Simulation summary

crystal  symmetry  system  functional  remark  result
IGZO  P2/m, #10  Hf incorporated on the In sublattice paired with F at an interstitial site, cation-ordered structure, In site coordinated by 6 O, average distance 2.19 Å, total magnetic moment 1 μB for q = +1 and 0 μB for q = 0, metastable configuration for q = 0  HSE06  -  mass-weighted displacement ΔQ between the charge states (+1/0) 3.72 amu^½ Å; largest displacement of an atom between the charge states (+1/0) 0.22 Å
MgO  Fm-3m  vanadium (V, which isn't a vacancy) on Mg's site, net spin 2 μB at charge +1 and 3 μB at charge 0  DD-r2SCAN  -  mass-weighted displacement ΔQ between the charge states (+1/0) 1.11 amu^½ Å; largest displacement of an atom between the charge states (+1/0) 0.10 Å
zincblende Si0.5Ge0.5  -  C incorporated on the Si sublattice paired with a vacant Ge site, ordered alloy, total magnetic moment 0 μB for q = 0 and 1 μB for q = -1  HSE06  the same atoms are lower as another defect; the spin is unsure; may be a broken-symmetry spin state  mass-weighted displacement ΔQ between the charge states (0/-1) 5.49 amu^½ Å; largest displacement of an atom between the charge states (0/-1) 0.51 Å
rhombohedral lanthanum aluminum oxide  R-3c, #167  H at an interstitial site, total magnetic moment 1 μB for q = 0 and 0 μB for q = -1  HSE06  one charge is never the lowest (negative U)  mass-weighted displacement ΔQ between the charge states (0/-1) 2.28 amu^½ Å; largest displacement of an atom between the charge states (0/-1) 0.74 Å
zincblende zinc(II) sulfide  -  vacant Zn site, total magnetic moment 0 μB for q = 0 and 1 μB for q = -1  r2SCAN  the spin is unsure; one charge is never the lowest (negative U); less sure for a partly filled level  mass-weighted displacement ΔQ between the charge states (0/-1) 10.22 amu^½ Å; largest displacement of an atom between the charge states (0/-1) 0.82 Å
interstitial H near the interface of SiO2 on Si(001) (model 2)  -  1.1 Å into the Si from interface 1, bonded to 2 Si at charge +1, bonded to 1 Si at charge -1  HSE06  one site in one model; includes a wider rearrangement of the stack; its depth differs with its charge; this method missed its lab check; includes rebonding  mass-weighted displacement ΔQ between the charge states (+1/-1) 5.7 amu^½ Å
monoclinic zirconium oxide  -  Fe incorporated on the Zr sublattice, total magnetic moment 5 μB for q = +1 and 4 μB for q = 0  HISS  the spin is unsure  mass-weighted displacement ΔQ between the charge states (+1/0) 3.04 amu^½ Å; largest displacement of an atom between the charge states (+1/0) 0.25 Å
tetragonal strontium titanium oxide  I4/mcm, #140  Hg incorporated on the Ti sublattice, total magnetic moment 0 μB for q = +2 and 1 μB for q = +1  r2SCAN  one charge is never the lowest (negative U); depends on the cell's size; may include a distortion of the host itself  mass-weighted displacement ΔQ between the charge states (+2/+1) 1.68 amu^½ Å; largest displacement of an atom between the charge states (+2/+1) 0.12 Å
rutile TiO2  P42/mnm  Hg on Ti's site, net spin 1 μB at charge -1 and 0 μB at charge -2  HISS  one charge is never the lowest (negative U); depends on the cell's size  mass-weighted displacement ΔQ between the charge states (-1/-2) 1.86 amu^½ Å; largest displacement of an atom between the charge states (-1/-2) 0.17 Å
HfZrO4  Pc  vacancy of O next to a vacancy of Zr, on the O site with 2 Hf + 2 Zr neighbours at a mean 2.19 Å, net spin 0 μB at charge +2 and 1 μB at charge +1, in a metastable form at charge +1  DD-r2SCAN  -  mass-weighted displacement ΔQ between the charge states (+2/+1) 6.49 amu^½ Å; largest displacement of an atom between the charge states (+2/+1) 1.06 Å
4H-silicon carbide  -  Si-on-C antisite paired with F at an interstitial site, C(h) site, total magnetization 1 μ_B (q = 0) and 0 μ_B (q = -1)  HSE06  one charge is never the lowest (negative U)  mass-weighted displacement ΔQ between the charge states (0/-1) 1.50 amu^½ Å; largest displacement of an atom between the charge states (0/-1) 0.22 Å
zircon-type hafnium orthosilicate  -  La incorporated on the Hf sublattice, total magnetic moment 2 μB for q = +1 and 1 μB for q = 0  HSE06  -  mass-weighted displacement ΔQ between the charge states (+1/0) 3.72 amu^½ Å; largest displacement of an atom between the charge states (+1/0) 0.44 Å